Calculated properties

DFT (r2SCAN) predicts that Hf<sub>2</sub>CN (P4/nmm, tetragonal) has a unit cell dimension a of 3.237 Å, a c lattice constant of 9.210 Å, a volumetric mass density of 13.18 g/cc, an average nearest-neighbour interatomic distance of 2.249 Å and a smallest interatomic separation of 2.207 Å.

DFT (r2SCAN) gives intermetallic MgLa<sub>3</sub>Al<sub>2</sub> (P4/mmm, tetragonal) a unit cell dimension a of 3.810 Å and a c lattice constant of 11.99 Å.

DFT (r2SCAN) gives intermetallic HfRh<sub>2</sub>Al<sub>5</sub> (I4/mmm, tetragonal) a unit cell dimension a of 4.062 Å and a c lattice constant of 14.84 Å.

DFT (r2SCAN) predicts that Ta8Cr (I4/mmm) has a unit cell dimension a of 9.801 Å and a c lattice constant of 3.250 Å.

DFT (PBEsol) predicts that LaUAs2 (P4/mmm) has a unit cell dimension a of 4.169 Å, a c lattice constant of 5.887 Å, a volumetric mass density of 8.550 g/cc, an average nearest-neighbour interatomic distance of 2.944 Å and a smallest interatomic separation of 2.944 Å.

DFT (r2SCAN) gives intermetallic RuFe<sub>2</sub>Al<sub>3</sub> (P4/mmm, tetragonal) a unit cell dimension a of 3.049 Å and a c lattice constant of 8.275 Å.

DFT (r2SCAN) gives cadmium sulfide (CdS) (P6<sub>3</sub>mc, hexagonal) a unit cell dimension a of 4.164 Å and a c lattice constant of 13.57 Å.

DFT (PBEsol) predicts that a substitutional Al impurity at the Sn site in silver iron tin sulfide (Ag<sub>2</sub>FeSnS<sub>4</sub>) (Fmm2, orthorhombic) (1 out of 4) has a unit cell dimension a of 7.694 Å, a cell parameter along the b axis of 7.684 Å, a c lattice constant of 11.61 Å, an average distance from the impurity site to the 4 nearest atoms of 2.281 Å and a lattice volume change on a per-atom basis of -1.675 %.

DFT (r2SCAN) predicts that a substitutional Zr impurity at the Ca site in calcium lanthanum aluminum silicide (CaLaAl<sub>2</sub>Si<sub>2</sub>) (P-3m1, trigonal) (1 out of 4) has a unit cell dimension a of 4.191 Å, a c lattice constant of 8.619 Å, an average distance from the impurity site to the 12 nearest atoms of 3.141 Å and a lattice volume change on a per-atom basis of -3.846 %.

DFT (r2SCAN) predicts that CdAt<sub>3</sub> (C2, monoclinic) has a unit cell dimension a of 13.24 Å, a cell parameter along the b axis of 7.088 Å and a c lattice constant of 9.462 Å.

r²SCAN+rVV10 predicts that a substitutional Cl impurity at the S site (site 4 of 8) in tantalum niobium tungsten sulfide (Ta<sub>2</sub>NbWS<sub>8</sub>) (P3m1, trigonal) (1 out of 32) has a unit cell dimension a of 3.287 Å, a c lattice constant of 24.75 Å, an average distance from the impurity site to the 3 nearest atoms of 2.573 Å and a lattice volume change on a per-atom basis of 0.050 %.

DFT (r2SCAN) gives intermetallic MgAuIn (F-43m, cubic) a unit cell dimension a of 6.450 Å, a volumetric mass density of 8.319 g/cc, an average nearest-neighbour interatomic distance of 2.793 Å and a smallest interatomic separation of 2.793 Å.